Simulation summary

CdIn3GeN5 (C2221) by HSE06 -> computed minimum direct energy gap 0.90 eV, bandgap calculated with spin–orbit coupling (SOC) 0.87 eV
Rb2CdO2 (P2/c) by r2SCAN -> mass density 4.66 g/cm3, cohesive energy per atom 2.86 eV/atom